[r²SCAN] Cu2Al2TeS3 (C2) (remark: signs depend on the cell's orientation): nonlinear optical coefficient d14 = -2.80 pm/V, nonlinear optical coefficient d23 = 1.03 pm/V
[r²SCAN] α-Si3N4 (P31c) (remark: signs depend on the cell's orientation): nonlinear optical coefficient d31 = -0.45 pm/V, nonlinear optical coefficient d33 = 0.44 pm/V, nonlinear optical coefficient d11 = 0.34 pm/V